First-principles data

HfTiSi2 in P21/m, (010) surface, 3.7 Å film
functional: r²SCAN
remark: doubtful: it includes the strain energy of another functional's geometry
surface energy: 2.00 J m⁻²

ordered AlP0.5As0.5 in P3m1, (11-20) face, slab thickness = 5.9 Å
functional: GGA-PBE
surface energy: 0.75 J m⁻²

In2AlAs3 in I-4m2, (100) surface, 8.4 Å film
functional: optB88-vdW
remark: doubtful: it includes the strain energy of another functional's geometry
surface energy: 0.69 J m⁻²

ordered Sc0.8Ga0.2N in C2/m, (1 1 0) face, slab thickness = 8.9 Å
functional: GGA-PBEsol
surface energy: 2.69 J m⁻²